Simulation summary

Calculations on V₅Si in Cmmm (at 4.5 gigapascals) with r2SCAN yield a longest distance from V to its first shell of neighbours of 3.097 Å and a change in volume of -2.116 %.
With HSE06, we obtain for V₂CuO₆ in P1̄ (uniaxially strained by +0.5% along [001]) a longest distance from V to its first shell of neighbours of 1.979 Å and a mean transverse strain of -0.130 %.
Calculations on Mn₆V₃NbTa₂ in Cmmm (biaxially strained by +3% in the (010) plane) with r2SCAN yield a longest distance from V to its first shell of neighbours of 2.588 Å and a strain normal to the (010) plane of -2.734 %.
With r2SCAN+D3(BJ), we obtain for VClBr₃ in Pmn2₁ (at 3 gigapascals) a longest distance from V to its first shell of neighbours of 2.266 Å and a change in volume of -17.73 %.
With r2SCAN, we obtain for PtVGe in P2₁/m (biaxially strained by +1.5% in the (100) plane) a longest distance from V to its first shell of neighbours of 3.000 Å and a strain normal to the (100) plane of -1.678 %.
Calculations on AuPtRuV in Pmmm (biaxially strained by +3% in the (100) plane) with r2SCAN (remark: doubtful) yield a longest distance from V to its first shell of neighbours of 2.883 Å and a strain normal to the (100) plane of -3.383 %.
Calculations on V₂S₅ in P2₁/m (biaxially strained by +1% in the (001) plane) with r2SCAN+D3(BJ) yield a longest distance from V to its first shell of neighbours of 2.662 Å and a strain normal to the (001) plane of -1.061 %.
With r2SCAN, we obtain for CuV₃ in Cmmm a longest distance from V to its first shell of neighbours of 3.083 Å.